Simulation summary

r²SCAN+rVV10 run on polar orthorhombic (Pca21) HfO2 with La on 3.12% of the cation sites, Y on 3.12% of the cation sites and compensating vacancies on 1.56% of the O sites, stress-free, one quasi-random Hf30LaYO63 cell finished: average transverse effective charge Z*_T of La = 4.24 e, average transverse effective charge Z*_T of Hf = 5.18 e, average transverse effective charge Z*_T of Y = 3.99 e, average transverse effective charge Z*_T of O = -2.60 e